crystal & space group & case & theory & remark & formation energy [eV] \\
\hline
Al$_9$Y$_2$La & C2/m, no. 12 & neutral aluminum monovacancy (site 3 of 3), pure-element reservoirs, 36-atom supercell & MS-B86bl & doubtful: it includes the strain energy of another functional's geometry & 1.31 \\